First-principles data

BP (F-43m) at 6.25% Te occupancy of the P site (2.7×10²¹ Te atoms per cm³), periodic charge-neutral doping, pristine r2SCAN lattice constants, SOC not included / TASK on r²SCAN geometries (remark: not checked against measurements) / Fermi level relative to the conduction band minimum in the rigid-band model of the undoped host with the same number of electrons 0.496 eV / D(EF) for rigid bands of the pure host at matched electron density 8.7e+21 per eV per cm³
BP (F-43m) at 6.25% C occupancy of the B site (2.7×10²¹ C atoms per cm³), periodic charge-neutral doping, pristine r2SCAN lattice constants, SOC not included / TASK on r²SCAN geometries (remark: not checked against measurements) / Fermi level relative to the conduction band minimum in the rigid-band model of the undoped host with the same number of electrons 0.496 eV / D(EF) for rigid bands of the pure host at matched electron density 8.7e+21 per eV per cm³
chlorine-doped c-SrTiO3 (Pm-3m) (Cl on 2.08% of O sites, 1.0×10²¹ Cl atoms per cm³), periodic charge-neutral doping, pristine r2SCAN lattice constants, SOC not included / HSE06 on r²SCAN geometries (remark: not checked against measurements; forms that distort the whole host were lower) / Fermi level referenced to the CBM in the charged, jellium-compensated undoped cell with as many conduction electrons 0.178 eV
ZnTe (space group F-43m) doped with 5.6×10²⁰ cm⁻³ I occupying 3.12% of the Te sublattice, neutral dopants in a periodic supercell, lattice constants fixed at the undoped r2SCAN+rVV10 values, without SOC / LAK on r²SCAN geometries (remark: not checked against measurements; the sampled k-points may miss some valleys) / Fermi level referenced to the CBM in the charged, jellium-compensated undoped cell with as many conduction electrons 0.482 eV
BP (F-43m) at 3.12% C occupancy of the B site (1.3×10²¹ C atoms per cm³), periodic charge-neutral doping, pristine r2SCAN lattice constants, SOC not included / HSE06 on r²SCAN geometries (remark: not checked against measurements) / Fermi level relative to the conduction band minimum in the rigid-band model of the undoped host with the same number of electrons 0.310 eV / D(EF) for rigid bands of the pure host at matched electron density 6.9e+21 per eV per cm³
GaSb (F-43m) at 6.25% Sn occupancy of the Ga site (1.1×10²¹ Sn atoms per cm³), neutral dopants in a periodic supercell, lattice constants fixed at the undoped r2SCAN+rVV10 values, without SOC / r²SCAN (remark: not checked against measurements) / Fermi level relative to the conduction band minimum in the rigid-band model of the undoped host with the same number of electrons 0.659 eV / D(EF) for rigid bands of the pure host at matched electron density 6.5e+21 per eV per cm³
ZnS in the cubic F-43m structure with 1.56% of the S atoms replaced by Cl (4.0×10²⁰ cm⁻³), periodic charge-neutral doping, pristine r2SCAN lattice constants, SOC not included / LAK on r²SCAN geometries (remark: not checked against measurements) / Fermi level referenced to the CBM in the charged, jellium-compensated undoped cell with as many conduction electrons 0.680 eV
Nb-doped InGaZnO4 (R3m, 6.25% of In sites, 7.7×10²⁰ cm⁻³), layered host with Ga and Zn in separate planes, neutral periodic dopants, undoped r2SCAN lattice kept, Wyckoff site symmetry 3m, no SOC / LAK on r²SCAN geometries (remark: not checked against measurements; another form is close in energy, and other methods may prefer it) / Fermi level referenced to the CBM in the charged, jellium-compensated undoped cell with as many conduction electrons 0.973 eV
BP (F-43m) at 3.12% Ge occupancy of the B site (1.3×10²¹ Ge atoms per cm³), periodic charge-neutral doping, pristine r2SCAN lattice constants, SOC not included / LAK on r²SCAN geometries (remark: not checked against measurements) / Fermi level position with respect to the conduction band edge (EF − Ec) 0.269 eV
Nb-substituted α-Ga2O3 (R-3c, 1.56% Nb on the Ga site, 6.5×10²⁰ cm⁻³), periodic charge-neutral doping, pristine r2SCAN lattice constants, SOC not included / LAK on r²SCAN geometries (remark: not checked against measurements; dopant states pin the Fermi level, so the carrier count is an estimate) / Fermi level position with respect to the conduction band edge (EF − Ec) 0.098 eV
Ga-doped wurtzite CdSe (P6₃mc) with 6.25% of the Cd sites replaced by Ga (1.1×10²¹ cm⁻³), neutral dopants in a periodic supercell, lattice constants fixed at the undoped r2SCAN+rVV10 values, without SOC / r²SCAN (remark: not checked against measurements; the Fermi level is uncertain) / Fermi level position with respect to the conduction band edge (EF − Ec) 1.388 eV
AlP (space group F-43m) doped with 7.6×10²⁰ cm⁻³ Se occupying 3.12% of the P sublattice, periodic charge-neutral doping, pristine r2SCAN lattice constants, SOC not included / TASK on r²SCAN geometries (remark: not checked against measurements) / Fermi level referenced to the CBM in the charged, jellium-compensated undoped cell with as many conduction electrons 0.376 eV
In2O3 (Ia-3) doped on O sites at an atomic ratio Br/(Br + O) = 4.17% (1.9×10²¹ cm⁻³), periodic charge-neutral doping, pristine r2SCAN lattice constants, SOC not included / r²SCAN (remark: not checked against measurements) / Fermi level relative to the conduction band minimum in the rigid-band model of the undoped host with the same number of electrons 1.691 eV / D(EF) for rigid bands of the pure host at matched electron density 2.4e+21 per eV per cm³
cubic BN (F-43m) with O on 1.56% of the N sites (1.3×10²¹ cm⁻³), periodic array of neutral dopants, at the undoped r2SCAN lattice, no spin-orbit coupling / HSE06 on r²SCAN geometries (remark: not checked against measurements) / Fermi level referenced to the CBM in the charged, jellium-compensated undoped cell with as many conduction electrons 0.505 eV
cubic SrTiO3 (Pm-3m) with Sb on 6.25% of the Ti sites (1.0×10²¹ cm⁻³), periodic array of neutral dopants, at the undoped r2SCAN lattice, no spin-orbit coupling / r²SCAN (remark: not checked against measurements; forms that distort the whole host were lower) / Fermi level referenced to the CBM in the charged, jellium-compensated undoped cell with as many conduction electrons 0.153 eV
MgZnO2 in space group Pmc2₁ doped to 1.3×10²¹ cm⁻³ with In on the Mg sublattice (6.25% of sites), ordered alloy, periodically repeated neutral dopants, lattice constants fixed at the undoped r2SCAN values, no SOC / HSE06 on r²SCAN geometries (remark: not checked against measurements) / Fermi level relative to the conduction band minimum in the rigid-band model of the undoped host with the same number of electrons 1.103 eV / D(EF) for rigid bands of the pure host at matched electron density 2.2e+21 per eV per cm³